Simulation summary

Compound; Symmetry; Functional; Result
Sr3TaAs3O; Pnma, no. 62; Boltzmann equation in r2SCAN; "relative coherence contribution to the lattice thermal conductivity at 300 K (BTE, r2SCAN) 5.19 %; ratio of the largest to the smallest principal lattice thermal conductivity at 300 K calculated with r2SCAN 2.16; r2SCAN phonon thermal conductivity κ_ph in the direction of poorest heat conduction at 300 K 1.88 W/mK; mean relative phonon linewidth at 300 K (r2SCAN) 1.2 %; direction-averaged lattice contribution to the thermal conductivity at 300 K from Boltzmann transport theory at the r2SCAN level 3.14 W/mK"
K2S2O6; P321, no. 150; r2SCAN+rVV10; net magnetization 0.00 μB per atom
In2Ga; I4/mcm, no. 140; anisotropic Eliashberg theory in r2SCAN; anisotropic Eliashberg Tc with the r2SCAN functional (incl. SOC correction, if any) 6.0 K
InGeSe; R-3m, no. 166; r2SCAN+rVV10; E_form -0.43 eV/atom